Relaxed structures from a DFT study of an As vacancy near the interface of pseudomorphic In0.5Ga0.5P on GaAs(001)

They can include metastable forms and reference structures, such as a clean host or a free molecule. Learned potentials proposed many of the starting structures, and made any amorphous part.

A periodic cell (As47Ga76In20P48, charge +1), relaxed in r2SCAN:
191
Lattice="11.3359 0 0 0 11.3359 0 0 0 33.8213" pbc="T T T"
Ga 2.838 2.833 0.627
Ga 8.507 2.833 0.628
Ga 2.839 8.501 0.627
Ga 8.506 8.501 0.627
Ga 0.004 0 0.661
Ga 5.672 0 0.66
Ga 0.004 5.667 0.661
Ga 5.671 5.668 0.661
As 1.414 1.437 2.066
As 7.082 1.436 2.065
As 4.269 4.228 2.064
As 9.94 4.227 2.067
As 1.414 7.104 2.064
As 7.082 7.105 2.065
As 4.271 9.895 2.065
As 9.937 9.896 2.064
Ga 2.848 0.001 3.457
Ga 8.515 0.001 3.458
Ga 0.016 2.836 3.504
Ga 5.681 2.836 3.496
Ga 2.847 5.669 3.458
Ga 8.515 5.67 3.457
Ga 0.013 8.503 3.496
Ga 5.682 8.504 3.501
As 4.265 1.409 4.899
As 9.931 1.408 4.902
As 1.444 4.26 4.907
As 7.106 4.258 4.897
As 4.263 7.076 4.901
As 9.931 7.079 4.899
As 1.438 9.926 4.897
As 7.108 9.927 4.904
Ga 0.022 -0.001 6.315
Ga 5.691 0.007 6.317
Ga 2.866 2.836 6.317
Ga 8.521 2.837 6.31
Ga 0.02 5.675 6.317
Ga 5.691 5.669 6.314
Ga 2.854 8.505 6.309
Ga 8.527 8.506 6.315
As 1.441 1.42 7.732
As 7.113 1.422 7.742
As 4.294 4.246 7.747
As 9.942 4.252 7.733
As 1.44 7.094 7.74
As 7.112 7.085 7.735
As 4.274 9.921 7.732
As 9.948 9.918 7.746
Ga 2.866 0.01 9.144
Ga 0.023 2.835 9.142
Ga 2.859 5.664 9.137
Ga 5.7 8.51 9.135
Ga 8.536 0.01 9.155
Ga 5.722 2.841 9.175
Ga 8.534 5.673 9.15
Ga 0.032 8.508 9.165
As 4.284 7.083 10.549
As 4.281 1.426 10.572
As 9.956 1.43 10.584
As 7.173 4.239 10.612
As 1.438 4.251 10.56
As 9.953 7.079 10.583
As 7.116 9.92 10.563
As 1.439 9.951 10.585
Ga 5.727 5.685 11.948
Ga 2.884 8.525 11.944
Ga 0.029 0.043 12.021
Ga 5.71 0.011 11.968
Ga 2.822 2.813 11.972
Ga 0 5.619 11.992
Ga 8.534 8.507 11.976
Ga 8.625 2.848 12.078
As 7.124 1.422 13.402
As 4.293 4.226 13.357
As 1.404 7.109 13.36
As 7.138 7.065 13.396
As 4.294 9.917 13.376
As 9.935 9.937 13.401
As 1.445 1.456 13.472
As 10.106 4.209 13.575
Ga 3.108 5.929 14.557
Ga 8.551 0.038 14.832
Ga 5.69 2.814 14.808
Ga 8.532 5.619 14.814
Ga 0.026 8.54 14.806
Ga 5.735 8.527 14.768
Ga 2.875 11.321 14.789
Ga 0.376 2.942 15.196
As 4.218 1.457 16.201
As 9.98 1.481 16.235
As 7.072 4.231 16.225
As 9.906 7.125 16.188
As 4.299 7.155 16.242
As 1.402 9.94 16.22
As 7.085 9.942 16.219
Ga 2.514 2.863 17.358
Ga 5.629 0.02 17.624
Ga 8.481 2.807 17.641
Ga 5.625 5.621 17.627
Ga 2.799 8.537 17.633
Ga 11.276 11.322 17.649
Ga 8.449 8.503 17.675
Ga 11.122 5.837 17.807
P 4.022 4.287 18.79
P 1.427 1.338 18.901
P 7.107 1.335 18.942
P 1.468 6.992 18.928
P 7.092 6.981 18.94
P 4.173 10.002 18.939
P 9.819 4.304 18.976
P 9.818 9.98 18.957
In 5.551 2.841 20.274
Ga 2.807 0.017 20.355
In 11.327 2.806 20.379
Ga 2.813 5.621 20.359
Ga 8.438 5.669 20.408
In 5.636 8.495 20.37
In 11.293 8.497 20.381
Ga 8.459 11.331 20.391
P 7.13 4.211 21.741
P 4.084 1.431 21.769
P 9.753 1.421 21.782
P 1.52 4.23 21.786
P 4.082 7.074 21.76
P 9.754 7.082 21.79
P 1.526 9.907 21.762
P 7.182 9.897 21.788
In 5.634 0.001 23.191
Ga 2.806 2.827 23.221
Ga 8.447 2.825 23.197
In 5.632 5.66 23.193
In 11.307 5.655 23.206
Ga 2.804 8.489 23.204
Ga 8.472 8.497 23.226
In 11.307 11.326 23.195
P 1.508 1.408 24.619
P 7.17 1.411 24.619
P 4.107 4.241 24.624
P 9.757 4.236 24.606
P 1.508 7.081 24.618
P 7.171 7.075 24.617
P 4.104 9.907 24.609
P 9.778 9.909 24.623
In 11.304 2.828 26.047
Ga 2.811 5.663 26.042
Ga 8.476 5.66 26.039
Ga 2.811 11.326 26.039
Ga 8.478 11.332 26.04
In 5.645 2.83 26.06
In 5.643 8.498 26.052
In 11.315 8.496 26.06
P 4.114 1.394 27.461
P 9.781 1.397 27.463
P 1.509 4.255 27.457
P 7.183 4.257 27.466
P 4.115 7.066 27.462
P 9.782 7.062 27.46
P 1.516 9.925 27.465
P 7.182 9.924 27.46
Ga 2.816 2.828 28.86
Ga 8.488 2.83 28.866
In 5.654 5.666 28.917
In 11.321 5.664 28.916
Ga 2.821 8.497 28.866
Ga 8.487 8.497 28.863
In 5.654 11.332 28.917
In 11.322 11.334 28.917
P 1.538 1.438 30.307
P 7.206 1.438 30.307
P 4.108 4.218 30.303
P 9.778 4.219 30.307
P 1.538 7.105 30.306
P 7.207 7.106 30.307
P 4.11 9.887 30.307
P 9.777 9.886 30.305
Ga 2.829 5.665 31.704
Ga 8.498 5.666 31.706
Ga 2.83 11.334 31.705
Ga 8.498 11.333 31.705
In 5.663 2.834 31.75
In 11.332 2.833 31.752
In 5.664 8.501 31.752
In 11.331 8.501 31.751
P 4.189 1.324 33.154
P 9.857 1.324 33.154
P 1.478 4.338 33.154
P 7.146 4.338 33.155
P 4.189 6.991 33.153
P 9.857 6.991 33.154
P 1.478 10.006 33.155
P 7.146 10.006 33.154

A periodic cell (As47Ga76In20P48, charge -4, net moment 1 μB), relaxed in r2SCAN:
191
Lattice="11.3359 0 0 0 11.3359 0 0 0 33.8213" pbc="T T T"
Ga 2.824 2.848 0.62
Ga 8.49 2.848 0.622
Ga 2.823 8.516 0.622
Ga 8.492 8.516 0.619
Ga 5.656 0.012 0.655
Ga 11.325 0.011 0.657
Ga 5.657 5.68 0.657
Ga 11.324 5.68 0.655
As 1.389 1.456 2.062
As 7.056 1.456 2.062
As 4.246 4.247 2.065
As 9.913 4.247 2.064
As 1.389 7.125 2.061
As 7.058 7.125 2.062
As 4.246 9.915 2.065
As 9.914 9.915 2.065
Ga 2.825 0.029 3.462
Ga 8.493 0.03 3.461
Ga 5.658 2.861 3.504
Ga 11.324 2.86 3.502
Ga 2.825 5.699 3.459
Ga 8.492 5.697 3.462
Ga 5.658 8.528 3.503
Ga 11.327 8.529 3.504
As 4.23 1.442 4.902
As 9.898 1.442 4.903
As 1.404 4.295 4.893
As 7.075 4.291 4.901
As 4.231 7.11 4.903
As 9.899 7.11 4.901
As 1.407 9.959 4.902
As 7.074 9.96 4.897
Ga 5.657 0.038 6.329
Ga 11.324 0.039 6.331
Ga 2.817 2.878 6.32
Ga 8.49 2.874 6.33
Ga 5.655 5.706 6.331
Ga 11.325 5.707 6.329
Ga 2.823 8.542 6.33
Ga 8.489 8.543 6.324
As 1.397 1.47 7.737
As 7.064 1.461 7.743
As 4.226 4.295 7.738
As 9.906 4.294 7.742
As 1.399 7.129 7.743
As 7.068 7.13 7.739
As 4.235 9.964 7.744
As 9.902 9.96 7.741
Ga 8.487 0.047 9.175
Ga 2.817 0.058 9.17
Ga 5.638 2.879 9.169
Ga 11.32 2.884 9.181
Ga 2.812 5.712 9.182
Ga 8.488 5.716 9.174
Ga 5.65 8.545 9.174
Ga 11.318 8.549 9.176
As 4.224 1.472 10.594
As 9.895 1.471 10.584
As 1.4 4.291 10.596
As 7.047 4.3 10.563
As 4.226 7.139 10.583
As 9.908 7.128 10.584
As 1.391 9.988 10.57
As 7.064 9.963 10.58
Ga 5.645 0.047 12.015
Ga 11.323 0.069 12.03
Ga 8.459 2.892 12.003
Ga 5.635 5.707 12.017
Ga 11.32 5.711 12.038
Ga 8.486 8.548 12.016
Ga 2.798 8.569 12.002
Ga 2.809 2.881 12.059
As 7.057 1.46 13.423
As 9.845 4.307 13.399
As 7.066 7.119 13.405
As 1.399 7.168 13.402
As 4.214 9.985 13.421
As 9.894 9.98 13.411
As 1.363 1.491 13.473
As 4.201 4.338 13.451
Ga 5.626 2.886 14.838
Ga 5.664 8.553 14.81
Ga 2.79 0.049 14.89
Ga 8.476 0.032 14.869
Ga 11.256 2.973 14.912
Ga 2.753 5.772 14.93
Ga 8.526 5.774 14.896
Ga 11.233 8.489 14.855
As 9.894 1.442 16.247
As 7.094 4.239 16.233
As 4.295 7.165 16.234
As 1.401 9.876 16.243
As 7.085 9.9 16.243
As 4.216 1.494 16.287
Ga 1.45 4.248 16.258
As 10.099 6.942 16.331
Ga 0.005 0 17.628
Ga 5.656 0.003 17.632
Ga 5.674 5.666 17.619
Ga 8.588 8.413 17.577
Ga 8.521 2.855 17.74
Ga 2.821 8.458 17.73
Ga 2.754 2.914 17.78
P 9.941 4.387 18.806
P 1.475 6.83 18.777
P 7.173 6.978 18.939
P 9.889 9.951 18.938
P 1.467 1.293 19.019
P 7.142 1.296 18.962
P 4.259 4.335 19.018
P 4.203 10 18.962
In 0.086 8.354 20.217
In 11.268 2.875 20.289
Ga 8.563 5.562 20.296
Ga 2.84 5.728 20.331
In 5.689 8.473 20.331
In 5.704 2.806 20.384
Ga 2.821 11.287 20.406
Ga 8.529 11.292 20.362
P 1.558 4.224 21.747
P 9.804 7.062 21.735
P 4.119 1.406 21.8
P 9.801 1.406 21.786
P 7.248 4.212 21.81
P 4.15 7.089 21.809
P 1.531 9.818 21.775
P 7.228 9.875 21.788
In 0.006 5.64 23.141
In 0.006 11.287 23.148
Ga 2.817 2.825 23.183
Ga 8.516 2.797 23.209
In 5.683 5.636 23.179
Ga 2.841 8.471 23.208
Ga 8.529 8.455 23.171
In 5.673 11.307 23.176
P 1.528 1.385 24.609
P 7.201 1.387 24.633
P 4.126 4.228 24.623
P 9.814 4.23 24.623
P 1.53 7.05 24.624
P 7.217 7.059 24.622
P 4.133 9.898 24.632
P 9.802 9.887 24.617
In 0.002 2.804 26.033
In 5.66 2.811 26.036
Ga 2.828 5.642 26.027
Ga 8.509 5.643 26.024
In -0.001 8.474 26.034
In 5.673 8.473 26.033
Ga 2.83 11.32 26.023
Ga 8.501 11.303 26.024
P 4.123 1.389 27.469
P 9.793 1.384 27.463
P 1.526 4.237 27.469
P 7.194 4.243 27.463
P 4.127 7.054 27.463
P 9.797 7.054 27.469
P 1.525 9.912 27.463
P 7.195 9.907 27.469
Ga 2.826 2.819 28.862
Ga 8.493 2.817 28.853
In 11.329 5.648 28.907
In 5.66 5.651 28.904
Ga 2.828 8.488 28.853
Ga 8.495 8.484 28.86
In 5.659 11.319 28.905
In 11.327 11.319 28.905
P 1.531 1.432 30.309
P 7.2 1.433 30.306
P 4.106 4.216 30.31
P 9.772 4.213 30.308
P 1.534 7.101 30.305
P 7.2 7.099 30.308
P 4.105 9.883 30.308
P 9.774 9.883 30.31
Ga 2.822 5.666 31.702
Ga 8.49 5.663 31.702
Ga 2.822 11.332 31.702
Ga 8.489 11.333 31.702
In 5.656 2.828 31.752
In 11.323 2.83 31.752
In 5.656 8.498 31.751
In 11.325 8.496 31.751
P 4.171 1.326 33.154
P 9.839 1.327 33.154
P 1.46 4.346 33.153
P 7.127 4.344 33.153
P 4.172 6.996 33.154
P 9.839 6.994 33.153
P 1.46 10.012 33.153
P 7.127 10.014 33.153

A periodic cell (As47Ga76In20P48, charge -3), relaxed in r2SCAN:
191
Lattice="11.3359 0 0 0 11.3359 0 0 0 33.8213" pbc="T T T"
Ga 2.843 2.824 0.63
Ga 8.511 2.824 0.63
Ga 2.843 8.492 0.631
Ga 8.511 8.492 0.63
Ga 0.009 5.659 0.664
Ga 5.678 5.659 0.663
Ga 0.009 11.326 0.663
Ga 5.677 11.327 0.663
As 1.421 1.422 2.063
As 7.089 1.424 2.064
As 4.279 4.214 2.062
As 9.945 4.214 2.064
As 1.421 7.092 2.064
As 7.089 7.091 2.064
As 4.277 9.883 2.064
As 9.946 9.882 2.063
Ga 0.017 2.816 3.506
Ga 5.686 2.818 3.508
Ga 2.853 5.652 3.465
Ga 8.519 5.651 3.468
Ga 0.017 8.486 3.508
Ga 5.685 8.485 3.507
Ga 2.851 11.319 3.468
Ga 8.52 11.319 3.466
As 4.27 1.387 4.897
As 9.937 1.386 4.899
As 1.448 4.234 4.891
As 7.112 4.237 4.9
As 4.27 7.055 4.899
As 9.938 7.054 4.898
As 1.444 9.905 4.9
As 7.113 9.904 4.896
Ga 2.86 2.811 6.327
Ga 8.528 2.811 6.33
Ga 0.03 5.64 6.324
Ga 5.692 5.645 6.335
Ga 2.859 8.478 6.33
Ga 8.527 8.479 6.327
Ga 0.025 11.313 6.335
Ga 5.694 11.312 6.329
As 1.447 1.394 7.735
As 7.113 1.39 7.734
As 4.279 4.221 7.737
As 9.959 4.219 7.731
As 1.448 7.049 7.731
As 7.118 7.059 7.737
As 4.283 9.891 7.734
As 9.949 9.886 7.737
Ga 0.036 2.806 9.179
Ga 5.701 2.805 9.174
Ga 2.864 5.635 9.18
Ga 8.546 5.639 9.168
Ga 0.032 8.46 9.166
Ga 5.698 8.472 9.172
Ga 2.868 11.31 9.172
Ga 8.534 11.309 9.174
As 4.281 1.396 10.576
As 9.958 1.383 10.575
As 1.445 4.222 10.588
As 7.141 4.213 10.56
As 9.96 7.049 10.585
As 4.291 7.051 10.574
As 1.454 9.869 10.554
As 7.117 9.887 10.574
Ga 2.865 2.809 12.038
Ga 8.555 2.81 12.028
Ga 5.726 5.625 11.993
Ga 2.862 8.46 12.017
Ga 8.538 8.47 12.018
Ga 0.044 11.282 11.992
Ga 5.702 11.31 12.011
Ga 0.034 5.634 12.05
As 1.458 1.329 13.387
As 7.131 1.381 13.405
As 4.33 4.228 13.391
As 1.489 7.027 13.442
As 7.135 7.038 13.416
As 4.277 9.895 13.399
As 9.953 9.888 13.418
As 9.977 4.193 13.459
Ga 0.043 8.456 14.834
Ga 5.712 8.496 14.81
Ga 2.931 0.019 14.891
Ga 0.12 2.744 14.89
Ga 5.647 2.728 14.852
Ga 2.939 5.588 14.918
Ga 8.541 5.621 14.888
Ga 8.524 11.306 14.869
As 9.927 1.4 16.243
As 7.045 4.224 16.241
Ga 1.396 4.285 16.213
As 4.315 7.137 16.231
As 1.407 9.915 16.23
As 7.065 9.911 16.244
As 4.086 1.606 16.32
As 9.976 7.061 16.282
Ga 5.57 0.093 17.546
Ga 0.011 0.011 17.705
Ga 8.497 2.841 17.66
Ga 0.075 5.59 17.738
Ga 5.634 5.666 17.7
Ga 2.828 8.509 17.651
Ga 8.501 8.495 17.666
P 1.513 1.396 18.826
P 4.047 4.356 18.806
P 7.086 1.361 18.939
P 4.171 10.038 18.939
P 9.825 4.338 19.016
P 7.143 7.016 18.966
P 1.466 7.063 19.015
P 9.823 10.006 18.963
In 5.535 2.93 20.23
Ga 2.73 0.056 20.303
In 0.04 2.775 20.288
Ga 2.898 5.691 20.34
In 5.642 8.53 20.332
Ga 8.459 0.034 20.364
Ga 8.459 5.662 20.412
In 11.315 8.547 20.386
P 4.084 1.457 21.743
P 9.763 1.461 21.785
P 7.14 4.222 21.785
P 1.542 4.253 21.754
P 4.11 7.146 21.816
P 9.767 7.111 21.807
P 1.534 9.94 21.819
P 7.191 9.923 21.793
In 5.626 0.04 23.143
In 11.306 0.032 23.175
Ga 8.462 2.847 23.189
Ga 2.813 2.853 23.171
In 0 5.663 23.156
In 5.643 5.687 23.178
Ga 2.815 8.532 23.219
Ga 8.481 8.519 23.209
P 1.519 1.438 24.628
P 7.176 1.421 24.627
P 4.109 4.263 24.628
P 9.78 4.265 24.618
P 1.518 7.087 24.632
P 7.186 7.094 24.637
P 9.785 9.937 24.635
P 4.122 9.953 24.635
Ga 2.817 0.023 26.029
Ga 8.48 0.011 26.028
In 5.649 2.848 26.032
In 11.317 2.851 26.031
Ga 2.817 5.673 26.031
Ga 8.493 5.678 26.026
In 5.651 8.521 26.035
In 11.322 8.51 26.034
P 4.123 1.42 27.476
P 9.791 1.415 27.468
P 1.521 4.265 27.477
P 7.194 4.266 27.468
P 4.125 7.083 27.469
P 9.794 7.082 27.473
P 1.525 9.935 27.469
P 7.192 9.934 27.476
In 5.659 0.008 28.905
In 11.327 0.006 28.9
Ga 2.824 2.84 28.862
Ga 8.494 2.838 28.856
In 5.662 5.675 28.9
In 11.329 5.675 28.907
Ga 2.827 8.507 28.856
Ga 8.495 8.506 28.86
P 1.545 1.439 30.313
P 7.215 1.441 30.312
P 4.119 4.229 30.311
P 9.786 4.225 30.312
P 1.548 7.11 30.313
P 7.215 7.108 30.313
P 4.118 9.894 30.311
P 9.787 9.895 30.311
In 0 2.833 31.747
In 5.668 2.834 31.746
Ga 2.836 5.667 31.704
Ga 8.503 5.665 31.704
In 0.001 8.501 31.747
In 5.668 8.501 31.746
Ga 2.834 11.333 31.704
Ga 8.503 11.334 31.704
P 4.197 1.32 33.154
P 9.865 1.319 33.155
P 1.486 4.333 33.155
P 7.154 4.332 33.155
P 4.198 6.988 33.156
P 9.866 6.987 33.155
P 1.486 10 33.156
P 7.153 10.001 33.155

A periodic cell (As47Ga76In20P48, charge -3), relaxed in r2SCAN:
191
Lattice="11.3359 0 0 0 11.3359 0 0 0 33.8213" pbc="T T T"
Ga 2.823 2.845 0.63
Ga 8.491 2.845 0.63
Ga 2.823 8.514 0.63
Ga 8.492 8.512 0.63
Ga 5.657 0.011 0.663
Ga 11.325 0.01 0.662
Ga 5.658 5.678 0.663
Ga 11.325 5.679 0.663
As 1.39 1.454 2.064
As 7.058 1.455 2.064
As 4.247 4.246 2.064
As 9.913 4.246 2.063
As 1.39 7.124 2.063
As 7.059 7.122 2.064
As 4.247 9.914 2.064
As 9.915 9.913 2.064
Ga 2.817 0.018 3.468
Ga 8.486 0.019 3.467
Ga 5.652 2.852 3.509
Ga 11.318 2.852 3.507
Ga 2.818 5.688 3.466
Ga 8.485 5.686 3.468
Ga 5.651 8.52 3.508
Ga 11.32 8.521 3.509
As 4.224 1.434 4.9
As 9.892 1.433 4.9
As 1.397 4.286 4.893
As 7.068 4.282 4.901
As 4.225 7.102 4.9
As 9.893 7.101 4.899
As 1.4 9.95 4.901
As 7.068 9.951 4.897
Ga 5.646 0.026 6.332
Ga 11.313 0.027 6.335
Ga 2.806 2.865 6.323
Ga 8.479 2.86 6.333
Ga 5.644 5.694 6.335
Ga 11.314 5.695 6.332
Ga 2.812 8.528 6.333
Ga 8.479 8.529 6.328
As 7.054 1.449 7.74
As 1.387 1.458 7.734
As 4.215 4.283 7.734
As 9.895 4.282 7.738
As 1.388 7.117 7.74
As 7.058 7.119 7.736
As 9.891 9.948 7.737
As 4.224 9.952 7.739
Ga 2.805 0.046 9.171
Ga 8.476 0.034 9.177
Ga 5.627 2.868 9.17
Ga 11.309 2.872 9.182
Ga 2.801 5.699 9.183
Ga 8.476 5.703 9.175
Ga 5.638 8.533 9.175
Ga 11.307 8.537 9.177
As 4.213 1.461 10.588
As 9.884 1.46 10.579
As 1.389 4.28 10.591
As 7.036 4.29 10.56
As 4.215 7.128 10.578
As 9.897 7.117 10.579
As 1.38 9.977 10.566
As 7.053 9.953 10.576
Ga 5.635 0.039 12.016
Ga 11.313 0.059 12.03
Ga 8.45 2.882 12.003
Ga 5.624 5.698 12.017
Ga 11.31 5.702 12.038
Ga 8.476 8.538 12.016
Ga 2.789 8.559 12.003
Ga 2.799 2.871 12.059
As 7.047 1.452 13.42
As 4.191 4.33 13.448
As 9.836 4.299 13.395
As 7.056 7.112 13.402
As 1.389 7.16 13.398
As 4.205 9.977 13.418
As 9.884 9.972 13.408
As 1.354 1.482 13.469
Ga 5.62 2.882 14.838
Ga 5.658 8.549 14.81
Ga 2.784 0.044 14.89
Ga 8.47 0.028 14.869
Ga 11.251 2.968 14.908
Ga 2.746 5.768 14.931
Ga 8.519 5.769 14.895
Ga 11.227 8.485 14.854
As 9.89 1.439 16.244
As 7.09 4.235 16.231
As 4.289 7.162 16.232
As 1.396 9.873 16.241
As 7.081 9.897 16.241
As 4.211 1.491 16.285
Ga 1.443 4.244 16.258
As 10.094 6.938 16.327
Ga 0.004 0 17.627
Ga 5.655 0.004 17.631
Ga 5.672 5.667 17.618
Ga 8.587 8.413 17.576
Ga 8.521 2.856 17.738
Ga 2.82 8.459 17.731
Ga 2.752 2.915 17.782
P 9.945 4.391 18.802
P 1.474 6.833 18.78
P 7.172 6.98 18.937
P 9.889 9.953 18.938
P 1.467 1.294 19.018
P 7.143 1.298 18.96
P 4.258 4.337 19.017
P 4.203 10.003 18.962
In 0.09 8.361 20.218
In 11.272 2.881 20.286
Ga 8.567 5.567 20.292
Ga 2.843 5.734 20.332
In 5.693 8.478 20.328
In 5.708 2.812 20.381
Ga 2.825 11.292 20.406
Ga 8.532 11.297 20.36
P 1.562 4.229 21.749
P 9.808 7.07 21.735
P 4.124 1.414 21.801
P 9.806 1.413 21.786
P 7.253 4.218 21.81
P 4.156 7.096 21.811
P 1.537 9.824 21.778
P 7.232 9.88 21.788
In 0.014 5.65 23.138
In 0.014 11.298 23.145
Ga 2.824 2.835 23.183
Ga 8.524 2.807 23.207
In 5.692 5.646 23.175
Ga 2.849 8.481 23.208
Ga 8.537 8.465 23.171
In 5.681 11.316 23.172
P 1.538 1.394 24.613
P 7.21 1.396 24.635
P 4.136 4.241 24.626
P 9.823 4.242 24.626
P 1.539 7.058 24.627
P 7.227 7.068 24.625
P 4.142 9.911 24.635
P 9.811 9.901 24.62
In 0.012 2.816 26.029
In 5.67 2.823 26.031
Ga 2.838 5.654 26.027
Ga 8.519 5.654 26.024
In 0.01 8.486 26.029
In 5.684 8.485 26.029
Ga 2.84 11.331 26.024
Ga 8.511 11.315 26.024
P 4.135 1.403 27.472
P 9.805 1.398 27.466
P 1.537 4.248 27.471
P 7.206 4.253 27.465
P 4.138 7.069 27.466
P 9.809 7.069 27.472
P 1.537 9.922 27.466
P 7.206 9.917 27.471
Ga 2.836 2.83 28.86
Ga 8.503 2.828 28.853
In 0.004 5.659 28.903
In 5.671 5.662 28.9
Ga 2.837 8.499 28.853
Ga 8.506 8.495 28.858
In 0.002 11.33 28.901
In 5.67 11.329 28.9
P 1.544 1.441 30.311
P 7.213 1.441 30.309
P 4.118 4.229 30.312
P 9.783 4.226 30.31
P 1.547 7.11 30.308
P 7.213 7.109 30.31
P 4.116 9.895 30.31
P 9.785 9.895 30.311
Ga 2.829 0.003 31.703
Ga 8.497 0.003 31.702
In 5.665 2.836 31.745
In 11.331 2.836 31.746
Ga 2.83 5.672 31.703
Ga 8.497 5.67 31.702
In 5.664 8.504 31.745
In 11.334 8.503 31.744
P 4.18 1.336 33.154
P 9.848 1.336 33.155
P 1.469 4.349 33.154
P 7.136 4.349 33.154
P 4.181 7.005 33.155
P 9.849 7.003 33.154
P 1.469 10.017 33.154
P 7.136 10.017 33.154

A periodic cell (As47Ga76In20P48, charge -2, net moment 1 μB), relaxed in r2SCAN:
191
Lattice="11.3359 0 0 0 11.3359 0 0 0 33.8213" pbc="T T T"
Ga 2.833 2.833 0.626
Ga 8.502 2.834 0.628
Ga 2.833 8.501 0.626
Ga 8.501 8.501 0.627
Ga -0.001 0.001 0.66
Ga 5.667 0 0.659
Ga 5.667 5.668 0.659
Ga 11.334 5.668 0.659
As 1.407 1.442 2.06
As 7.074 1.441 2.057
As 4.263 4.231 2.057
As 9.931 4.233 2.06
As 1.405 7.109 2.057
As 7.073 7.109 2.058
As 4.263 9.899 2.058
As 9.931 9.9 2.057
Ga 2.842 0.008 3.466
Ga 8.51 0.01 3.462
Ga 0.01 2.846 3.507
Ga 5.675 2.843 3.503
Ga 2.84 5.676 3.46
Ga 8.508 5.678 3.466
Ga 0.007 8.511 3.503
Ga 5.675 8.511 3.506
As 4.257 1.42 4.896
As 9.924 1.422 4.893
As 1.435 4.274 4.897
As 7.097 4.269 4.895
As 4.252 7.085 4.893
As 9.922 7.091 4.896
As 1.429 9.937 4.895
As 7.099 9.939 4.894
Ga 0.016 0.021 6.328
Ga 5.688 0.019 6.33
Ga 2.853 2.852 6.327
Ga 8.52 2.853 6.325
Ga 0.015 5.69 6.331
Ga 5.677 5.682 6.328
Ga 2.845 8.514 6.324
Ga 8.518 8.525 6.327
As 1.431 1.444 7.731
As 7.11 1.436 7.737
As 4.273 4.263 7.743
As 9.943 4.267 7.732
As 1.427 7.112 7.744
As 7.099 7.104 7.725
As 4.266 9.935 7.725
As 9.934 9.947 7.737
Ga 2.859 0.029 9.157
Ga 8.54 0.041 9.189
Ga 0.021 2.858 9.182
Ga 5.709 2.857 9.18
Ga 2.834 5.672 9.173
Ga 8.528 5.696 9.157
Ga 0.02 8.547 9.181
Ga 5.687 8.524 9.156
As 4.267 7.105 10.548
As 4.281 1.437 10.564
As 9.953 1.456 10.608
As 1.429 4.265 10.595
As 7.155 4.261 10.577
As 9.935 7.119 10.564
As 7.106 9.942 10.564
As 1.425 9.992 10.579
Ga 5.706 0.033 12
Ga 2.816 2.783 12.03
Ga 5.705 5.681 11.952
Ga 11.28 5.652 12.026
Ga 2.844 8.542 11.956
Ga 8.532 8.543 12.003
Ga 0.089 0.122 12.092
Ga 8.618 2.927 12.094
As 4.285 4.269 13.327
As 1.429 7.117 13.326
As 7.142 1.433 13.407
As 7.101 7.096 13.376
As 4.263 9.941 13.377
As 9.936 9.982 13.407
As 1.363 1.601 13.578
As 10.1 4.2 13.575
Ga 2.78 5.616 14.73
Ga 2.795 0.029 14.765
Ga 5.668 2.844 14.77
Ga 8.527 5.629 14.763
Ga 0.008 8.505 14.768
Ga 5.667 8.502 14.785
Ga 8.601 0.102 14.918
As 10.11 1.623 16.103
Ga 1.398 4.217 16.146
As 4.265 1.397 16.188
As 7.083 4.213 16.208
As 4.229 7.074 16.154
As 9.886 7.11 16.184
As 1.388 9.91 16.207
As 7.089 9.912 16.185
Ga 11.226 0.021 17.546
Ga 2.718 2.702 17.596
Ga 8.521 2.723 17.579
Ga 5.622 5.627 17.563
Ga 11.204 5.558 17.558
Ga 2.792 8.457 17.592
Ga 8.458 8.484 17.638
Ga 5.65 11.292 17.605
P 7.106 1.295 18.933
P 4.118 4.277 18.871
P 1.417 6.921 18.869
P 7.093 6.96 18.921
P 4.155 9.955 18.919
P 9.828 9.969 18.93
P 1.422 1.233 18.959
P 9.77 4.288 18.955
In 5.609 2.801 20.299
In 11.302 2.8 20.308
Ga 2.791 5.622 20.318
In 11.304 8.442 20.297
In 5.631 8.465 20.328
Ga 8.437 5.627 20.37
Ga 2.793 11.268 20.37
Ga 8.466 11.298 20.355
P 4.082 1.393 21.767
P 9.755 1.401 21.77
P 1.513 4.199 21.762
P 7.15 4.191 21.779
P 4.076 7.055 21.757
P 9.749 7.064 21.767
P 1.505 9.834 21.777
P 7.179 9.866 21.776
Ga 2.798 2.799 23.187
Ga 8.463 2.798 23.189
In 5.62 5.636 23.17
In 11.303 5.632 23.158
Ga 2.799 8.451 23.196
Ga 8.473 8.469 23.194
In 5.635 11.307 23.166
In 11.303 11.297 23.157
P 1.501 1.379 24.608
P 7.171 1.383 24.617
P 4.095 4.218 24.618
P 9.768 4.22 24.608
P 1.5 7.041 24.619
P 7.168 7.051 24.611
P 4.102 9.885 24.608
P 9.772 9.89 24.615
In 5.642 2.81 26.034
In 11.309 2.807 26.027
Ga 2.804 5.635 26.029
Ga 8.475 5.641 26.019
In 5.644 8.478 26.032
In 11.312 8.476 26.033
Ga 2.808 11.307 26.018
Ga 8.477 11.309 26.024
P 4.109 1.38 27.455
P 9.779 1.383 27.457
P 1.505 4.232 27.46
P 7.178 4.238 27.457
P 4.11 7.05 27.456
P 9.777 7.05 27.455
P 1.511 9.905 27.457
P 7.178 9.905 27.458
Ga 2.816 2.813 28.853
Ga 8.485 2.816 28.852
In 5.651 5.652 28.901
In 11.317 5.651 28.901
Ga 2.817 8.483 28.852
Ga 8.485 8.483 28.852
In 5.651 11.32 28.901
In 11.32 11.32 28.901
P 1.532 1.426 30.301
P 7.201 1.427 30.3
P 4.104 4.209 30.298
P 9.771 4.21 30.301
P 1.532 7.095 30.299
P 7.201 7.095 30.3
P 4.105 9.877 30.299
P 9.773 9.878 30.299
In 5.66 2.827 31.744
In 11.328 2.827 31.744
Ga 2.825 5.659 31.698
Ga 8.493 5.659 31.699
In 5.66 8.495 31.744
In 11.328 8.495 31.744
Ga 2.826 11.326 31.699
Ga 8.494 11.327 31.698
P 4.183 1.32 33.145
P 9.851 1.321 33.146
P 1.472 4.335 33.147
P 7.14 4.335 33.147
P 4.183 6.989 33.145
P 9.851 6.989 33.145
P 1.472 10.004 33.147
P 7.14 10.003 33.146
